Formula & Case & Theory & Remark & ⁶⁹Ga isotropic hyperfine coupling constant [MHz] & Principal value of A(⁶⁹Ga) with the smallest magnitude [MHz] & Principal ⁶⁹Ga hyperfine coupling constant of intermediate magnitude [MHz] & Principal ⁶⁹Ga hyperfine coupling constant of largest magnitude [MHz] \\
\hline
amorphous gallium-zinc oxide (1:1 Ga:Zn) & Ga atom (neighbours O at 1.79, 1.83 and 1.86 Å; nearest metal Zn at 2.78 Å; 1.91 Å from the defect) with the most spin in its sphere at an O vacancy (charge +1; the missing O was bonded to 1 Ga and 2 Zn; nearest metals Zn at 1.7 Å, Ga at 1.9 Å, Zn at 2.1 Å, Ga at 3.1 Å and Ga at 3.4 Å) & HSE06 on r2SCAN geometries & not checked against measurements; a learned potential made the glass; this method's Ga and In couplings were 30 to 70% too small in two measured radicals; the isotropic part lacks core polarization; this form is never the stable one in HSE06 & 1113 & 1045 & 1045 & 1250 \\